Simulation summary

Calculations on a Ga atom (bonded to 4 O; 3.34 Å from the defect) at interstitial H (charge -1; as H on metal; nearest metals Zn at 1.6 Å, In at 1.8 Å, Zn at 3.0 Å, Ga at 3.2 Å and In at 3.3 Å) in melt-quenched amorphous InGaZnO₄ (quench rate 270 K/ps) with HSE06 on r²SCAN geometries (remark: such values missed their lab check; a learned potential made the glass; usually not the lowest form at this charge; includes a lasting rearrangement of the glass) yield a ⁷¹Ga C_Q of 27.5 MHz.